bilayer of WSiGeN4 (N-Ge-N-W-N-Si-N from the bottom) on MoSi2N4 in AbBcBbA CbBaBbC stacking, sites lettered from the bottom, anions in capitals, strained to a common lattice | HSE06 on r2SCAN+rVV10 geometries (remark: not checked against measurements) | calculated band gap: 2.15 eV